First-principles data

monoclinic Mg$_2$CdSn$_5$O$_8$ [Pm] / r²SCAN+D3(BJ) (remark: doubtful: the gap is so narrow that the bands may be inverted) / electron effective mass m*: 0.47 m0
thenardite (Na2SO4) [Fddd], +3% biaxial strain in the (001) plane, other dimensions held / GGA-PBEsol / electron effective mass m*: 0.53 m0
MgZnO2 [P3m1], +2% uniaxial strain along [0001] / GGA-PBEsol (remark: doubtful: the differences between the cells may be largely numerical noise or rounding) / electron effective mass m*: 0.25 m0
NaLuS2 [R-3m], +1.2% shear strain between [1-100] and [11-20] / r²SCAN (remark: doubtful) / electron effective mass m*: 0.51 m0
MgLaAlO4 [I4mm] / GGA-PBEsol / electron effective mass m*: 0.35 m0
monoclinic ZnSnSe$_2$ [Pm] / mBJ / electron effective mass m*: 0.30 m0
Mg3SiGe2N6 [P31c] / PBE+D3(BJ) / electron effective mass m*: 0.19 m0
ordered In$_{0.25}$Ga$_{0.25}$Al$_{0.5}$N [P3m1] / GGA-PBE / electron effective mass m*: 0.19 m0
trigonal TiSi$_7$C$_8$ [P3m1], -4.5% (0001) biaxial strain / LDA (remark: doubtful: the gap is so narrow that the bands may be inverted) / electron effective mass m*: 1.86 m0
Pb2HfZrO6 [I4mm] / r²SCAN / electron effective mass m*: 0.33 m0
tetragonal KAgO [I4/mmm], [110]–[001] shear strain: +4.5% / r²SCAN / electron effective mass m*: 0.62 m0
TaVMoO8 [Cm], -1.5% biaxial strain in the (100) plane / r²SCAN / electron effective mass m*: 1.22 m0
monoclinic PbGe$_3$Se$_4$ [Pm] / GLLB-SC / electron effective mass m*: 0.47 m0
half-Heusler TaFeSb [F-43m] / GGA-PBEsol / electron effective mass m*: 0.34 m0
cubic spinel zinc indate, uniaxially strained by +1% along [110] / GGA-PBEsol / electron effective mass m*: 0.17 m0
orthorhombic SnSi$_5$ [Imm2] / LDA / electron effective mass m*: 0.26 m0